crystal & space group & system & method & remark & result \\
\hline
Ru$_2$PtNiAl$_4$ intermetallic & P4/mmm & (110) face, 10.6 Å thick layer & PBEsol & - & surface formation energy 2.09 J m-2 \\
Rh3Si & I4/mcm & (101) surface, 8.6 Å film & HSEsol & doubtful: it includes the strain energy of another functional's geometry & surface formation energy 2.35 J m-2 \\
HfMo$_2$Ga$_2$ intermetallic & P4/mbm & (101) face, 10.6 Å thick layer & r2SCAN & - & work function φ 3.75 eV \\
Ti3Se5 & P-1 & neutral Se vacancy (site 4 of 5), 32-atom cell, Ti-rich & r2SCAN & - & E$_{form}$ 1.33 eV \\
Pd8Cu & - & (110) film, about 12 Å thick ({100} on the underlying cubic axes), with Ni for the outermost Pd & r2SCAN & - & work function φ 4.46 eV \\
MgCN$_2$ (magnesium cyanamide) & R-3m & (10-10) face, 6.6 Å thick layer & r²SCAN+rVV10 & - & surface formation energy 1.72 J m-2 \\
ScCuIn intermetallic & P-62m & - & r2SCAN & - & volume per atom 18.4 Å³ per atom \\
Al$_3$B$_2$As$_5$ & I-4m2 & (100) face, 3.7 Å thick layer & HISS & - & ionisation energy 5.89 eV \\